Q: What does r2SCAN+rVV10 give for the (100) surface of Hg2CdSe2S (space group Cmc21)?
A: The ionization potential is 5.89 eV.

Q: What does r2SCAN give for a (010) slab of BaNiO2 (space group Cmcm) (NSP calculation)?
A: The ionization potential is 1.42 eV.

Q: What does r2SCAN+rVV10 give for a (101) slab of Be5Te3Se2 (space group C2)?
A: The ionization potential is 5.77 eV.

Q: What does r2SCAN+rVV10 give for the (001) surface of PbCu2S2 (space group Pnma)?
A: The ionization potential is 4.07 eV.

Q: What does r2SCAN give for a (110) slab of Mn2ScO5 (space group Cmcm)?
A: The ionization potential is 4.71 eV.

Q: What does r2SCAN give for a (010) slab of Ag2HgGeSe2S2 (space group Pmn2_1)?
A: The ionization potential is 5.46 eV.

Q: What does r2SCAN+rVV10 give for the (10-14) surface of O3-NaScO2 (space group R-3m)?
A: The ionization potential is 5.03 eV.

Task: estimate the r2SCAN+rVV10 result for the (010) surface of Mg3SeS2 (space group Cc).
Answer: ionization potential 6.58 eV

Task: estimate the r2SCAN result for a (201) slab of Ti3GeO8 (space group P2/m).
Answer: ionization potential 7.82 eV

Task: estimate the r2SCAN result for a (010) slab of Zn2SnSiN4 (space group Pmn2_1).
Answer: ionization potential 5.39 eV

Task: estimate the r2SCAN+rVV10 result for the (101) surface of ZnGa2S4 (space group P-42m).
Answer: ionization potential 6.46 eV

Task: estimate the r2SCAN result for the (010) surface of Zn16Se15Br (space group Cm).
Answer: ionization potential 5.53 eV

Q: What does r2SCAN+rVV10 give for a (101) slab of potassium strontium vanadate (space group Pnma)?
A: The ionization potential is 5.32 eV.

Task: estimate the r2SCAN result for a (102) slab of ZnAl2SiN4 (space group I-42m).
Answer: ionization potential 5.38 eV

Task: estimate the r2SCAN+rVV10 result for a (001) slab of NbSe2Cl2 (space group P-1).
Answer: ionization potential 5.46 eV

Task: estimate the r2SCAN result for a (001) slab of RbCaAs (space group P4/nmm).
Answer: ionization potential 2.33 eV

Q: What does r2SCAN give for a (100) slab of MgHg3S4 (space group P-43m)?
A: The ionization potential is 6.04 eV.

Q: What does r2SCAN give for a (110) slab of orthorhombic beryllium silicon nitride?
A: The ionization potential is 5.49 eV.

Task: estimate the r2SCAN result for a (130) slab of KTb2CuS4 (space group Cmcm) (remark: 4f levels left out).
Answer: ionization potential 4.46 eV

Q: What does r2SCAN+U give for a (100) slab of spinel manganese ferrite (space group Fd-3m)?
A: The ionization potential is 5.16 eV.

Q: What does r2SCAN+rVV10 give for a (100) slab of lead polonide (space group Fm-3m)?
A: The ionization potential is 4.61 eV.

Task: estimate the r2SCAN result for a (010) slab of Cu2GeTeS2 (space group Cmc2_1).
Answer: ionization potential 5.05 eV

Task: estimate the r2SCAN result for a (10-14) slab of NaZn4As3 (space group R-3m).
Answer: ionization potential 4.05 eV

Task: estimate the r2SCAN+rVV10 result for a (010) slab of CsSbI4 (space group C2/c).
Answer: ionization potential 6.15 eV